DFT results

| crystal | space group | method | result |
|---|---|---|---|
| Cu4HfSe4 | I-42m | r2SCAN | vibrational free energy F<sub>vib</sub> at T = 50 K 25 meV/atom; vibrational free energy F<sub>vib</sub> at T = 100 K 19 meV/atom; vibrational free energy F<sub>vib</sub> at T = 200 K -4 meV/atom; vibrational free energy F<sub>vib</sub> at T = 298 K -39 meV/atom; vibrational free energy F<sub>vib</sub> at T = 600 K -190 meV/atom; vibrational free energy F<sub>vib</sub> at T = 1000 K -450 meV/atom |
| Zn<sub>2</sub>In<sub>2</sub>S<sub>5</sub> | R3m | HSE06+SOC | ratio of a-axis electrical conductivity to relaxation time at 600 K without doping 0.0012 ×10¹⁸ per Ω m s; ratio of a-axis electrical conductivity to relaxation time at 900 K without doping 0.032 ×10¹⁸ per Ω m s; σ<sub>c</sub>/τ (undoped, 600 K) 0.00093 ×10¹⁸ per Ω m s; σ<sub>c</sub>/τ (undoped, 900 K) 0.022 ×10¹⁸ per Ω m s |